First-principles data

Formula & Symmetry & Functional & Result \\
\hline
Ga2 Sr2 Zn15 & #166 & DFT-r2SCAN & imaginary part of the interband dielectric function at 0.5 eV 114; imaginary part of the interband dielectric function at 0.75 eV 79; imaginary part of the interband dielectric function at 1 eV 64; imaginary part of the interband dielectric function at 1.25 eV 51; imaginary part of the interband dielectric function at 1.5 eV 45; imaginary part of the interband dielectric function at 2 eV 38 \\
praseodymium monosilicide & #62 & DFT-r2SCAN & imaginary part of the interband dielectric function at 3 eV 14; imaginary part of the interband dielectric function at 5 eV 11 \\
Ir4 La1 Sn6 & #121 & DFT-r2SCAN & imaginary part of the interband dielectric function at 3 eV 20; imaginary part of the interband dielectric function at 5 eV 12 \\
Al1 Tb2 & #62 & DFT-r2SCAN & imaginary part of the interband dielectric function at 3 eV 14; imaginary part of the interband dielectric function at 5 eV 5.0 \\
Al4 Au3 Mg1 Y2 & #115 & DFT-r2SCAN & imaginary part of the interband dielectric function at 0.5 eV 60; imaginary part of the interband dielectric function at 0.75 eV 39; imaginary part of the interband dielectric function at 1 eV 22; imaginary part of the interband dielectric function at 1.25 eV 14; imaginary part of the interband dielectric function at 1.5 eV 11; imaginary part of the interband dielectric function at 2 eV 12 \\
B1 Ru1 W1 & #62 & DFT-r2SCAN & imaginary part of the interband dielectric function at 0.5 eV 62; imaginary part of the interband dielectric function at 0.75 eV 51; imaginary part of the interband dielectric function at 1 eV 33; imaginary part of the interband dielectric function at 1.25 eV 25; imaginary part of the interband dielectric function at 1.5 eV 25; imaginary part of the interband dielectric function at 2 eV 29 \\
La7 Mg1 & #225 & DFT-r2SCAN & imaginary part of the interband dielectric function at 3 eV 7.1; imaginary part of the interband dielectric function at 5 eV 3.2 \\
Mg2 Pd9 Ta1 & #123 & DFT-r2SCAN & imaginary part of the interband dielectric function at 0.5 eV 39; imaginary part of the interband dielectric function at 0.75 eV 33; imaginary part of the interband dielectric function at 1 eV 25; imaginary part of the interband dielectric function at 1.25 eV 21; imaginary part of the interband dielectric function at 1.5 eV 27; imaginary part of the interband dielectric function at 2 eV 37 \\
In5 Mg6 Sn1 & #65 & DFT-r2SCAN & imaginary part of the interband dielectric function at 0.5 eV 41; imaginary part of the interband dielectric function at 0.75 eV 13; imaginary part of the interband dielectric function at 1 eV 36; imaginary part of the interband dielectric function at 1.25 eV 26; imaginary part of the interband dielectric function at 1.5 eV 15; imaginary part of the interband dielectric function at 2 eV 29 \\
Mg5AgIn6 & Immm & DFT-r2SCAN & imaginary part of the interband dielectric function at 0.5 eV 63; imaginary part of the interband dielectric function at 0.75 eV 20; imaginary part of the interband dielectric function at 1 eV 17; imaginary part of the interband dielectric function at 1.25 eV 33; imaginary part of the interband dielectric function at 1.5 eV 29; imaginary part of the interband dielectric function at 2 eV 25 \\
Ag5 In5 Sr2 & #47 & DFT-r2SCAN & imaginary part of the interband dielectric function at 3 eV 8.5; imaginary part of the interband dielectric function at 5 eV 3.8 \\
Al1 Cu4 & #11 & DFT-r2SCAN & imaginary part of the interband dielectric function at 0.5 eV 58; imaginary part of the interband dielectric function at 0.75 eV 31; imaginary part of the interband dielectric function at 1 eV 23; imaginary part of the interband dielectric function at 1.25 eV 24; imaginary part of the interband dielectric function at 1.5 eV 20; imaginary part of the interband dielectric function at 2 eV 5.8 \\
Ga1 In8 Pt3 & #221 & DFT-r2SCAN & imaginary part of the interband dielectric function at 3 eV 12; imaginary part of the interband dielectric function at 5 eV 5.1 \\
ScPt5Ga & P4/mmm & DFT-r2SCAN & imaginary part of the interband dielectric function at 3 eV 22; imaginary part of the interband dielectric function at 5 eV 8.5 \\
Al7 Ba2 Mg1 & #115 & DFT-r2SCAN & imaginary part of the interband dielectric function at 0.5 eV 41; imaginary part of the interband dielectric function at 0.75 eV 37; imaginary part of the interband dielectric function at 1 eV 27; imaginary part of the interband dielectric function at 1.25 eV 20; imaginary part of the interband dielectric function at 1.5 eV 22; imaginary part of the interband dielectric function at 2 eV 31 \\
Ni1 Pd5 & #123 & DFT-r2SCAN & imaginary part of the interband dielectric function at 0.5 eV 112; imaginary part of the interband dielectric function at 0.75 eV 53; imaginary part of the interband dielectric function at 1 eV 40; imaginary part of the interband dielectric function at 1.25 eV 32; imaginary part of the interband dielectric function at 1.5 eV 28; imaginary part of the interband dielectric function at 2 eV 18 \\
Au3 Ba2 In4 Sn1 & #115 & DFT-r2SCAN & imaginary part of the interband dielectric function at 3 eV 11; imaginary part of the interband dielectric function at 5 eV 5.7 \\
Cu2 Ge2 La3 Rh2 Si2 & #71 & DFT-r2SCAN & imaginary part of the interband dielectric function at 3 eV 10; imaginary part of the interband dielectric function at 5 eV 8.1 \\
Ag4 In4 Mg5 & #87 & DFT-r2SCAN & imaginary part of the interband dielectric function at 3 eV 5.6; imaginary part of the interband dielectric function at 5 eV 1.0 \\
Ba1 Ni3 Si2 & #194 & DFT-r2SCAN & imaginary part of the interband dielectric function at 0.5 eV 55; imaginary part of the interband dielectric function at 0.75 eV 19; imaginary part of the interband dielectric function at 1 eV 15; imaginary part of the interband dielectric function at 1.25 eV 16; imaginary part of the interband dielectric function at 1.5 eV 14; imaginary part of the interband dielectric function at 2 eV 9.7 \\
Ti3CuAl2N & Fd-3m & DFT-r2SCAN & imaginary part of the interband dielectric function at 0.5 eV 54; imaginary part of the interband dielectric function at 0.75 eV 44; imaginary part of the interband dielectric function at 1 eV 41; imaginary part of the interband dielectric function at 1.25 eV 25; imaginary part of the interband dielectric function at 1.5 eV 22; imaginary part of the interband dielectric function at 2 eV 22 \\
Ga12 Ti1 Y3 & #123 & DFT-r2SCAN & imaginary part of the interband dielectric function at 3 eV 16; imaginary part of the interband dielectric function at 5 eV 7.5 \\
Al1 C2 Cu1 V4 & #187 & DFT-r2SCAN & imaginary part of the interband dielectric function at 3 eV 13; imaginary part of the interband dielectric function at 5 eV 14 \\
Al4 Ga1 Ir3 La2 & #115 & DFT-r2SCAN & imaginary part of the interband dielectric function at 0.5 eV 82; imaginary part of the interband dielectric function at 0.75 eV 44; imaginary part of the interband dielectric function at 1 eV 28; imaginary part of the interband dielectric function at 1.25 eV 25; imaginary part of the interband dielectric function at 1.5 eV 26; imaginary part of the interband dielectric function at 2 eV 16 \\